DFT results

- YZrB4 (space group No. 191): HSE06 hybrid DFT C33 418.3 GPa, C44 219.5 GPa, Hill-averaged Poisson ratio 0.115, longitudinal wave speed cL in a polycrystal 9.392 km s⁻¹, vt (polycrystal) 6.195 km s⁻¹, Debye temperature from elastic constants 907.5 K
- double perovskite Ba2ScTaO6 (space group Fm-3m): PET-MAD-S 1.6 (machine-learned potential) lowest zone-center optical phonon frequency (negative if imaginary) 102.6 1/cm
- Sc3Ni2Zn (space group No. 123), biaxially strained by +1.2% in the (100) plane: DFT (PBEsol) (remark: without LO-TO splitting) highest optical phonon frequency at Γ 265 1/cm
- Ti4InGeN2 (space group No. 187): r2SCAN meta-GGA crystallographic density Dx 6.247 g/cm^3, average nearest-neighbor distance 2.277 Å, lattice parameter a 3.048 Å, unit-cell edge length c 13.45 Å, average nearest-neighbor distance at the 12-coordinate In site 3.012 Å
- TiBr2Cl (space group P1): r2SCAN+D3(BJ) lowest zone-center optical phonon frequency (negative if imaginary) 56.98 1/cm
- SrZn2GaSi (space group No. 107), [100] axis strained uniaxially by +1.6%: r2SCAN meta-GGA density of electronic states g(E) within roughly 0.2 eV on either side of the Fermi level 0.239 states/eV per atom, ΔE vs. the undeformed cell 1.574 meV per atom, uniaxial tensile stress (negative in compression) 1.707 GPa
- V2S3Se (space group No. 6): r2SCAN+rVV10 (remark: without LO-TO splitting) highest optical phonon frequency at Γ 402 1/cm
- Cu2Al3 (space group No. 164), +2.4% [11-20]/[0001] shear strain: r2SCAN meta-GGA density of electronic states g(E) within roughly 0.2 eV on either side of the Fermi level 0.215 states/eV per atom, ΔE vs. the undeformed cell 1.807 meV per atom, shear stress 1.543 GPa
- Zn2SiGePAs3 (space group No. 1): DFT (PBEsol) formation energy -0.18 eV/atom
- MgHgS2 (space group No. 8): r2SCAN meta-GGA calculated bandgap energy 1.49 eV
- Ga7As6Sb (space group No. 119): HISS calculated direct band gap 1.367 eV
- La3Zn2Ga (space group No. 123), biaxially strained by -1.5% in the (100) plane: AM05 density of electronic states g(E) within roughly 0.2 eV on either side of the Fermi level 1.097 states/eV per atom
- In3Ga4P7 (space group No. 160): DFT (PBEsol) (remark: doubtful) average ε∞ 11.20, lattice thermal conductivity (κxx + κyy + κzz)/3 at 300 K 32.18 W m-1 K-1, phonon thermal conductivity κph in the plane normal to c at 300 K 36.16 W m-1 K-1, phonon thermal conductivity along the c-axis at 300 K 24.20 W m-1 K-1, isotopically pure lattice thermal conductivity κ_pure at 300 K, averaged over x, y and z 33.12 W m-1 K-1, long-wavelength refractive index n∞ averaged over polarisation directions 3.346
- fluorite-type CoSi2 (space group Fm-3m), +2.25% shear strain between [110] and [001]: DFT-LDA (remark: without LO-TO splitting) highest optical phonon frequency at Γ 355 1/cm
- Zn3Zr2TiN6 (space group C2/m): HSEsol+SOC calculated direct band gap 2.357 eV
- K2HfCl2I4 (space group No. 12), [001] axis strained uniaxially by -1.2%: r2SCAN meta-GGA lattice parameter a 12.97 Å, unit-cell parameter b 8.205 Å, unit-cell edge length c 8.033 Å, crystallographic density Dx 4.107 g/cm^3, average nearest-neighbor distance 2.798 Å, shortest Cl–X distance (X in the first shell) 2.427 Å
- HfPt2O6 (space group No. 162): DFT (PBEsol) modulus of rigidity (Hill average) 95.12 GPa, Young's modulus (Voigt–Reuss–Hill average) 250.6 GPa, C11 404.9 GPa, C12 207.1 GPa, C13 189.9 GPa
- Pb4Zn2S3Se3 (space group No. 12), fixed Pb4Sn2S3Se3 cell: HSE06 hybrid DFT average nearest-neighbor distance 2.648 Å, average nearest-neighbor distance at the 6-coordinate Zn site 2.989 Å
- NaClF2 (space group No. 166): HSE06+BSE ground-state direct-exciton binding energy 3.832 eV
- MgZn2Be3As3H3 (space group R3): PET-OMat-S (machine-learned potential) (remark: doubtful: the cell and its end members may not have kept one structure) mixing energy relative to MgBeAsH and ZnBeAsH in the P3m1 structure -0.228 meV per atom
- Hf3V2CN4 (space group No. 156), fixed Nb3V2CN4 cell: HLE17 (remark: doubtful) total magnetic moment per atom 0.27 Bohr magnetons per atom
- YAg2Zn2 (space group I4/mmm): SG4 density of electronic states g(E) within roughly 0.2 eV on either side of the Fermi level 0.528 states/eV per atom
- YInGa2N4 (space group I-4), -2.4% biaxial strain in the (001) plane: DFT (PBEsol) static relative permittivity 12.2
- TiTaSi2 (space group No. 26): DFT (PBEsol) density of electronic states g(E) within roughly 0.2 eV on either side of the Fermi level 0.521 states/eV per atom, modulus of rigidity (Hill average) 105.2 GPa, Young's modulus (Voigt–Reuss–Hill average) 265.5 GPa, Hill-averaged Poisson ratio 0.262, longitudinal wave speed cL in a polycrystal 6.371 km s⁻¹, vt (polycrystal) 3.618 km s⁻¹
- CoGa (space group No. 198): PBEsol+DMFT calculated bandgap energy 0.00 eV
- RuAu (space group P4/nmm): HSE06 hybrid DFT formation energy 0.22 eV/atom
- BeO (space group No. 216): r2SCAN meta-GGA lattice thermal conductivity (κxx + κyy + κzz)/3 at 300 K 415.9 W m-1 K-1, isotopically pure lattice thermal conductivity κ_pure at 300 K, averaged over x, y and z 427.5 W m-1 K-1; vs observed: BeO (P63mc): thermal conductivity = 2.5 W/(cm K), or 250 W/(m K) (approximate)
- Al5C3N (space group No. 186), biaxially strained by +3% in the (10-10) plane, cell otherwise fixed: HSE06 hybrid DFT calculated direct band gap 2.463 eV
- In4Al2AsPSb4 (space group No. 5): HSE06 hybrid DFT frequency of the highest optical mode at Γ in the computed cell 346.5 1/cm, mixing energy relative to In2AlPSb2 and In2AlAsSb2 in the Imm2 structure -0.600 meV per atom
- SrIn2S2Se2 (space group No. 66): r2SCAN meta-GGA formation energy -1.25 eV/atom
- Pt2Cu2AsPS4 (space group No. 8): PET-MAD-S 1.6 (machine-learned potential) bulk modulus 109 GPa
- CsCl-type CoSi (space group Pm-3m): DFT (PBEsol) atomic volume 10.4 Å3/atom